DFT results

Formula & Case & Functional & e²Qq/h (¹⁴N) [MHz] & net spin within the atom's Voronoi cell [electrons] \\
\hline
β-N4Si3 & N on the Si site (N_{Si}), charge 0, spin 1/2, about C1 symmetry, nucleus: N with 2 Si at 1.64 Å, 2.31 Å from the atom with the most spin & r2SCAN on HSE06 geometries & -1.48 & 0.192 \\